According to r2SCAN, a neutral Zn_Sc center (site 3 of 3) in Ge1 N8 Sc6 Zn1 in P-42m (32-atom cell, from the pure elements) has a defect formation energy of 5.17 eV. At the r2SCAN level, a neutral F_i center in F6 Hg1 Li1 Rb1 in P312 (27-atom cell, from the pure elements) shows a defect formation energy of -0.30 eV. At the PBEsol level, a neutral V_Ni center in Al1 Cu1 Ni1 Zr1 in P-3m1 (32-atom cell, from the pure elements) shows a defect formation energy of 1.95 eV. At the HSE06 level, a neutral Cu_Au center in Au2 Cu4 Pt1 in I4/mmm (28-atom cell, from the pure elements) (remark: doubtful: it includes the strain energy of another functional's geometry) shows a defect formation energy of 0.20 eV. At the HSE06 level, a neutral P_Ga center (site 7 of 7) in As4 Ga7 P2 Sb1 in Cm (42-atom cell, from the pure elements) (remark: doubtful: it includes the strain energy of another functional's geometry) shows a defect formation energy of 3.04 eV. According to PBEsol, a neutral V_Zn center in Ca6 Ga1 Zn1 in I4/mmm (32-atom cell, from the pure elements) (remark: doubtful: it relaxed to a cell whose proportions differ from the given one's by over 8%) has a defect formation energy of 0.78 eV. According to PET-MAD-S 1.6 (machine-learned potential), a neutral As interstitial in Pb2AsI in R3m (28-atom cell, from the pure elements) has a defect formation energy of 1.08 eV. At the WC level, a neutral V_P center in Ga3 N1 P2 in I-4m2 (30-atom cell, from the pure elements) (remark: doubtful: it includes the strain energy of another functional's geometry) shows a defect formation energy of 1.94 eV. According to SevenNet-0 (machine-learned potential), a neutral Pt_Cu center (site 1 of 6) in Cu3 Pt2 in Pm (30-atom cell, Cu-rich) has a defect formation energy of -0.19 eV. At the r2SCAN level, a neutral Sc-on-Mg antisite in MgSc2Zn in P4/mmm (32-atom cell, from the pure elements) shows a defect formation energy of 0.67 eV. According to PBEsol, a neutral Ni vacancy (site 3 of 5) in CrNi14Ga in P4/mmm (32-atom cell, from the pure elements) has a defect formation energy of 1.89 eV. At the PET-OMAD-S (machine-learned potential) level, a neutral V_Ca center in Ca1 Ir1 Ru1 Si2 in I-4m2 (25-atom cell, from the pure elements) shows a defect formation energy of 3.56 eV. At the r2SCAN level, a neutral F vacancy in Rb2OsF6 in P-3m1 (27-atom cell, from the pure elements) (remark: doubtful: the cells may differ in a second way, such as a distortion that only some of them made, so their differences needn't come from the stated change) shows a defect formation energy of 4.19 eV. According to SevenNet-0 (machine-learned potential), a neutral Mo-on-W antisite in Cr2WMoC4 in Pmm2 (32-atom cell, from the pure elements) has a defect formation energy of -0.02 eV. According to r2SCAN+SOC, a neutral Cu_Pd center in Cu1 Pd1 V3 in I4mm (25-atom cell, from the pure elements) (remark: doubtful: it includes the strain energy of another functional's geometry) has a defect formation energy of 0.69 eV. According to r2SCAN+SOC, a neutral V_N center (next to 3 Hf and 3 Ti) in Hf2 N3 Ti2 in P-1 (35-atom cell, from the pure elements) (remark: doubtful: it includes the strain energy of another functional's geometry) has a defect formation energy of 3.93 eV.